Calculated properties

According to r2SCAN ΔSCF on r2SCAN+rVV10 geometries, a C atom (bonded to 3 H and N; one of 8 alike) of intact adsorbed Hf(NMe2)4 on Ru(0001), with a quarter layer of O in hcp hollows (2×2) (coverage 0.99 per nm²) (remark: its lab check passed, but had no case like this) has a core-level C 1s binding energy (from the Fermi level, calibrated to one measured line) of 284.98 eV.
At the ωB97X-D3(BJ) level, gaseous Te(vinyl)2⁻ (doublet, anion of: divinyltellurium) (remark: the ion is at best metastable) shows a Hirshfeld charge on the Te atom of -0.25 e, a Hirshfeld charge on each vinyl ligand of -0.37 e, a Hirshfeld spin population on the Te atom of 0.39 and a Hirshfeld spin population on each vinyl ligand of 0.31.
According to RPBE//r2SCAN+rVV10, the reaction HCl(g) → HCl(surface, split or whole) on originally adsorbate-free amorphous Al2O3 following an uptake of 14.4 HCl per nm² (1.11 nm^2 surface supercell) (remark: not checked against measurements; a rebuilt layer, which a real surface needn't reach; one patch of a glass that a learned potential made) has a mean reaction energy (from zero up to this coverage) of -0.43 eV and a mean reaction energy (from 9.9 per nm² up to this coverage) of 0.02 eV.
At the r2SCAN-D4//ωB97X-D3(BJ) level, gaseous AlMe(NMe2)2 (name: bis(dimethylamido)(methyl)aluminium) (remark: this method's mean absolute error is over its lab check's limit) shows a vertical ionization energy of 7.21 eV.
According to ωB97M-V//ωB97X-D3(BJ), the gas-phase reaction Mo(cyclo[CH2CHCHCHCHCHCH])(CO)2 + SiH3NHSiH3 → MoH(cyclo[CH2CHCHCHCHCHCH])(N(SiH3)2)(CO)2 (second reactant: a molecular model of an imide bridge; surface modeled: silicon nitride) has a Eckart tunneling factor at the highest transition state (100 °C) of 1, a Eckart tunneling factor at the highest transition state (200 °C) of 1, a Eckart tunneling factor at the highest transition state (300 °C) of 1 and a Eckart tunneling factor at the highest transition state (400 °C) of 1.
At the PBEsol + non-self-consistent spin-orbit coupling on rescaled r2SCAN geometries level, a free-standing 0.6 nm thick (001) film of PtSi (Pnma) (8 atomic layers, both faces Si-terminated and cut 0.66 Å above the next Pt layer, 300 K, current along [100]) (remark: not checked against measurements) shows a ballistic conductance per width of 3.36 G₀/nm, a ballistic conductance per cross-sectional area of 0.440 ×10¹⁵ S/m², a ratio to the bulk's ballistic conductance per area of 0.975 and a ratio to the bulk's conductivity (at the same constant relaxation time) of 0.491.
At the harmonic transition-state theory on optB88-vdW//rev-vdW-DF2 level, the surface reaction CH3CH2OH* + F* ⟶ CH3CH2O* + HF* on the W(110) slab (remark: the same calculation in rev-vdW-DF2 missed its lab check on barriers; a lower minimum lies just before the saddle) shows a log10 of the forward rate constant in s⁻¹ (200 °C, per site at unit coverages) of 9.5, a log10 of the forward rate constant in s⁻¹ (300 °C, per site at unit coverages) of 10.1 and a log10 of the forward rate constant in s⁻¹ (400 °C, per site at unit coverages) of 10.5.
According to r2SCAN+rVV10, MoCl5 adsorbed on a full inhibitor layer of butanoic acid (bound by nPrCOOH → C4H7O* + O* + ½ H2; 3.9 per nm²) on clean (110) facet of Mo (simulation cell cross-section 1.54 nm²) (remark: the adsorbed precursor is ionized, so this holds only at about one per cell) has a shortest distance from the molecule's Cl to an inhibitor's H of 2.64 Å, a height of the precursor's Mo above the undisturbed layer's top heavy atom of 1.1 Å and a net Bader charge of the adsorbed molecule of -0.61 e.
According to HSE, O interstitial in amorphous Ga-Zn-O (Ga:Zn = 5:1) (at a site where it rests at charge 0 as a peroxide ion, with O bonded to Ga at 1.89 Å, and O bonded to Ga at 1.93 Å, Ga at 1.96 Å) (remark: a learned potential made the glass; not checked against measurements, and a related check on crystals missed; one site in one model) has a transition level above valence band (0/-2) of 2.01 eV.
At the ωB97M-V//ωB97X-D3(BJ) level, gaseous CF3C≡CH (name: 3,3,3-trifluoropropyne) (remark: the ion is at best metastable) shows an adiabatic electron affinity of -0.13 eV.
At the r²SCAN level, an In atom (with a share of the trapped electrons; neighbours O at 2.08, 2.15, 2.25 and 2.36 Å; nearest metal In at 2.91 Å; 1.89 Å from the defect) at an O vacancy (charge 0; the missing O was bonded to 2 In, 1 Ga and 1 Zn; nearest metals In at 1.8 Å, In at 1.9 Å, Ga at 2.2 Å, Zn at 2.5 Å and Ga at 3.6 Å) in amorphous In-Ga-Zn-O (In:Ga:Zn = 1:3:2) (remark: a learned potential made the glass) shows a gain of s electrons in the atom's sphere (relative to the same atom without the defect) of 0.07.
According to r2SCAN ΔSCF, an In atom (with a share of the trapped electrons; neighbours O at 2.10, 2.19, 2.22 and 2.27 Å; nearest metal Ga at 2.71 Å; 1.64 Å from the defect) at an O vacancy holding one H (charge -1; as H on metal; the missing O was bonded to 1 In and 2 Ga; nearest metals Ga at 1.6 Å, In at 1.6 Å, Ga at 2.2 Å, In at 3.1 Å and Ga at 3.6 Å) in a-InGaZnO4 cooled at a rate of 3 × 10¹² K/s (remark: not checked against measurements; a learned potential made the glass; metals trap two of the electrons, and in HSE06 such forms are almost never as stable as charge +1; without the cell's charged background, about 0.2 eV higher per unit of positive charge) has a core-level In 3d binding-energy shift (relative to its element's mean in the defect-free film) of -0.59 eV.
According to PBE0-D3(BJ)/SMD//B3LYP-D4, H3O⁺-mediated Si–N hydrolysis in the SiN_x cluster model Si(NH2)2(OH)-NHSiH3 in aqueous acid (3 additional explicit water molecules, 1 M etchant, associative mechanism) (remark: this method missed its lab check; probably overstates the barrier, as another protonated group would leave first; ωB97M-V's Si-N barriers are far below those from measured etch rates) has a Gibbs energy barrier at 25 °C (largest rise from the reactants or any minimum reached first) of 53.0 kJ/mol and a log10 of the Eyring rate per bond in s⁻¹ (25 °C, 1 mol/L of etchant) of 3.5.
According to r²SCAN, decohesion at a (111) layer of palladium atoms substituting for aluminum in Al (Fm-3m, No. 225) (3.63 Pd atoms/nm² (1 per 4 primitive surface cells), charge-neutral supercell, cleaved between atomic layers 2.30 Å apart) has a traction (at a rigid opening of 0.25 Å) of 11.6 GPa, a traction (at a rigid opening of 0.45 Å) of 14.0 GPa, a traction (at a rigid opening of 0.65 Å) of 13.2 GPa, a traction (at a rigid opening of 0.9 Å) of 10.4 GPa, a traction (at a rigid opening of 1.4 Å) of 5.77 GPa and a traction (at a rigid opening of 2.2 Å) of 2.39 GPa.
At the HISS level, P(O) in cubic In2O3 (net magnetization 1 μB (q = +2), 0 μB (q = +1)) (remark: it has rearranged away from the named sites; one charge is never the lowest (negative U); the host also self-traps holes; such barriers missed their lab check, and real ones can be far lower) shows a Marcus capture barrier (hole capture at charge +1) of 0.31 eV.
At the DD-PBE0 level, an interstitial O2 molecule in amorphous In-Ga oxide (In:Ga = 1:1) (mean over sites beside voids) (remark: a learned potential made the glass; not checked against measurements, and a related check on crystals missed) shows a transition level below conduction band (0/-2) of 0.98 eV, a transition level below conduction band (0/-1) of 1.08 eV and a transition level below conduction band (-1/-2) of 0.87 eV.
At the ωB97M-V//r2SCAN+rVV10 level, an inhibitor layer of butyl(dimethylamino)dimethylsilane (bound by SiMe2(nBu)(NMe2) + H* → SiC6H15* + C2H7N) on methylated amorphous SiO2 with 2.8 Si-CH3/nm² and 1.4 OH/nm² (model of SiOCH) (simulation cell cross-section 1.45 nm²) (remark: r2SCAN+rVV10 missed its lab check on layers' densities and losses; another form might fill its gaps; one patch of a glass that a learned potential made; the slab may have a lower form) shows a reaction energy per added molecule (from 0 to 0.7 per nm²) of -1.35 eV and a reaction energy per added molecule (from 0.7 to 1.4 per nm²) of 0.04 eV.
According to HISS, V_O defect in the interface region of Al2O3 on GaN(0001) (N-face (000-1) GaN/a-Al2O3 interface 2, site 3.8 Å into the Al2O3, bonded to 4 Al, E_F = E_VBM of GaN, μ from O2 molecules) (remark: one site in one model; not checked against measurements) has a formation energy (charge +1) of 3.36 eV and a formation energy (charge 0) of 7.11 eV.
According to harmonic transition-state theory on r2SCAN+rVV10//rev-vdW-DF2, the reaction Cu(hfac)(vtms)* → Cu(vtms)* + hfac* on Al-terminated θ-CuAl2(001) precovered with 21.9 Cu per nm² (1.83 nm² cell, hfac: hexafluoroacetylacetonate, vtms: vinyltrimethylsilane, SiC5H12) (remark: the same calculation in rev-vdW-DF2 missed its lab check on clean surfaces' barriers; the saddle has no imaginary mode on a rigid slab; the surface itself rearranges; counts from the reactant's rearranged layer; the layer is metastable; may be too fast, as any rise to the separated fragments isn't counted) has a log10 of the reaction probability per collision from the gas (300 °C) of 0.0.
At the r2SCAN-D4//ωB97X-D3(BJ) level, In⁻ formation from gaseous In(NH2) by electron attachment with loss of neutral NH2 (remark: not checked against measurements; an atom's spin-orbit lowering may be too small) shows a thermochemical threshold energy at 0 K of 2.48 eV.
According to RPBE//rev-vdW-DF2, Al(C2H5)(acac) adsorbed on Al/Ir-terminated IrAl(110) (acac: acetylacetonate) (remark: the same calculation in rev-vdW-DF2 missed its lab check) has a formation energy (against Al(s), CH4(g), H2O(g) and H2(g)) of 5.69 eV.
According to r²SCAN, an O atom (bonded to 3 In and 1 Zn at 2.11 to 2.26 Å) in non-crystalline In-Zn oxide of metal composition In:Zn = 5:1 (defect-free, melt-quenched sample 2) (remark: such values missed their lab check; a learned potential made the glass) has a quadrupole coupling C_Q of ¹⁷O of -1.47 MHz and a field-gradient asymmetry η of 0.46.
According to ωB97M-V//ωB97X-D3(BJ), the vapor-phase ligand metathesis of CuCl with SiH(CH3)3 giving CuH and SiCl(CH3)3 (remark: not checked against measurements; the saddle lies below the separated products) has an activation enthalpy at 298 K (from separated reactants, singlet path) of -3.0 kJ/mol.
According to rev-vdW-DF2, SiH3Cl adsorbed on bare TiN(100) (coverage 0.86 per nm², reacted: split into SiH3 (on N and Ti) and Cl (on Ti), 1 Si-Cl bond opened) (remark: the same calculation in r2SCAN+rVV10 missed its lab check; other products may be lower) has a reactive adsorption energy from the gas (negative if exothermic) of -1.29 eV.
At the PBEsol on r2SCAN geometries level, the recoil ejection of F from the surface of (100)-oriented Si slab with a 2×1 reconstruction and every dimer atom singly terminated by F (1.18 nm² slab at 0 K, outermost F launched along the outward normal, 1 bond to substrate Si) (remark: the same calculation in r2SCAN missed its lab check on differences between elements' cohesive energies) shows a frozen-atom removal energy (to take neutral F far away with every atom frozen) of 6.09 eV.
According to r2SCAN with HSE06 band edges, Sc(Zr) in zircon (ZrSiO4) (under the most favourable growth conditions for the dopant, Δμ_Sc = -8.22 eV and Δμ_Zr = -9.29 eV relative to the elemental phases) (remark: not checked against measurements) has a formation energy with Fermi level at valence band top (charge +1) of 2.13 eV, a formation energy with Fermi level at valence band top (charge -1) of 3.06 eV and a formation energy with Fermi level in mid gap of -0.17 eV.
According to B2GP-PLYP-D3(BJ)//ωB97X-D3(BJ), dissociative ionization of gas-phase ZnClBr by electron impact to give ZnCl⁺ + Br + 2e⁻ (remark: not checked against measurements) has a thermochemical threshold energy at 0 K of 12.72 eV.
At the r²SCAN level, an O atom (bonded to 2 In and 1 Zn; 2.69 Å from the defect) at an O vacancy (charge +2; the missing O was bonded to 1 In, 1 Ga and 2 Zn; nearest metals Ga at 2.0 Å, Zn at 2.1 Å, Zn at 2.6 Å, In at 2.7 Å and Zn at 3.2 Å) in amorphous In-Ga-Zn-O (In:Ga:Zn = 1:1:4) (remark: such values missed their lab check; a learned potential made the glass; includes a lasting rearrangement of the glass) shows a quadrupole coupling C_Q of ¹⁷O of 4.80 MHz and a field-gradient asymmetry η of 0.75.
At the DD-PBE0 on HSE06 geometries level, a Mg(Zn)-V(Zn) pair in ZnO (charge 0, spin 1, about C1 symmetry, nucleus: Mg with 4 O at 1.89 to 1.98 Å, part of the defect, 3.33 Å from the atom with the most spin) (remark: the isotropic part lacks core polarization) shows an isotropic ²⁵Mg hyperfine coupling a of 0.13 MHz and an axial ²⁵Mg hyperfine coupling b (A∥ = a + 2b) of -0.05 MHz.
At the r2SCAN + harmonic transition-state theory level, I diffusing interstitially in Cu (Fm-3m, No. 225) (at rest I takes a site of Cu and pushes that atom out, under 1 bar of I2, as if the solution stayed dilute and no compound formed) (remark: not checked against measurements; the small cell strains the interstitial, raising its energy; the small cell strains the saddle, raising its energy) shows a log10 of the permeability in atoms/(m s) (100 °C) of -80.5, a log10 of the permeability in atoms/(m s) (400 °C) of -36.6 and a log10 of the permeability in atoms/(m s) (800 °C) of -16.2.
At the r2SCAN-D4/SMD//B3LYP-D4 with no outer waters level, the aqueous conversion of [Y(OH)3(H2O)4] (capped octahedral, singlet) to [Y(OH)3(H2O)2] (trigonal bipyramidal, singlet) (balanced by liquid water) (remark: not checked against measurements) shows a standard Gibbs energy change at 25 °C of 1.9 kJ/mol.
According to PBEsol (partly with r2SCAN force constants) + T-matrix and Boltzmann transport, H(O) in MgO (q = +1, defect density 1×10²⁰ cm⁻³, without phonon-carrier scattering) (remark: the same calculation in r2SCAN missed its lab check on dopants that give free carriers; the defect's scattering is probably a little low) has a lattice thermal conductivity at 300 K (with only the defect's force-constant change) of 48.3 W/(m K).